DFT results

crystal & space group & system & theory & remark & ionization potential [eV] \\
\hline
Pb$_4$SnSSe$_4$(11$\bar{2}$0) & R3m & film thickness 6.4 Å & HSE06 & - & 4.74 \\
gamma-H4NBr & P4/nmm & sheet, 1 layer & rev-vdW-DF2 & - & 7.18 \\
As$_2$OS$_2$ & P1 & nanosheet, number of layers: 2 & r2SCAN+D3(BJ) & - & 5.78 \\
Cu$_2$ZrS$_3$ & - & neutral missing S atom (VS) (next to 2 Cu and 2 Zr) in a sheet, supercell size: 36 atoms & HSE06 & doubtful & 5.85 \\
AgBSe$_2$ & - & B-site Al (AlB) in a sheet, 1/8 substitution & PBEsol & - & 5.47 \\
SrBe$_2$N$_2$(100) & I4/mcm & film thickness 8.4 Å & HSE06 & - & 5.04 \\
KCN(010) & Cc & film thickness 10.9 Å & LDA & - & 6.09 \\
scheelite-type LiLuF$_4$(101) & - & film thickness 9.2 Å & HISS+SOC & - & 10.47 \\
Cd$_2$ZnS$_2$Te(010) & Cm & film thickness 4.1 Å & HSE06 & - & 6.37 \\
ZrBrCl & - & neutral Cl antisite on the Br site (ClBr) in a sheet, supercell size: 36 atoms & r2SCAN & doubtful & 4.21 \\
Hg$_5$S$_2$Se$_2$Te(100) & I$\bar{4}$m2 & film thickness 6.5 Å & PBEsol & - & 5.08 \\
TlInSe & - & thin film exposing the (100) face, around 11 Å in thickness, indices relative to the ordered structure's axes, outermost Tl exchanged for Ag & HSE06 & - & 4.25 \\
Ba$_2$Sn$_3$O$_8$(110) & C2/m & film thickness 17.1 Å & HSE06 & - & 5.87 \\
Cs2NaScH6 & - & (110) film, about 9 Å thick, with F for the outermost H & PBEsol & - & 5.13 \\
CdHg$_2$Se$_2$Te(100) & Cmc2$_1$ & film thickness 19.8 Å & LDA & - & 5.30 \\
InGa$_3$AlP$_5$(010) & Cm & film thickness 5.9 Å & PBEsol & - & 5.47 \\